First-principles data

| Crystal | Case | Method | Remark | Result |
|---|---|---|---|---|
| Zn-Sn co-doped h-BN-like GaN (16.7% Zn, 16.7% Sn of cation sites), constrained to be planar | relaxed lattice parameters and positions (zero stress), one Ga32Zn8Sn8N48 SQS, no configurational averaging | DFT-r2SCAN | not checked against measurements | unit-cell parameter a 3.371 Å; c-axis lattice parameter 4.830 Å |
| Mg-doped rocksalt AlN with 18.8% cation substitution and charge-compensating vacancies on 6.25% of the nitrogen sites | relaxed lattice parameters and positions (zero stress), one Al39Mg9N45 SQS, no configurational averaging | DFT (LDA) | not checked against measurements | unit-cell parameter a 4.079 Å |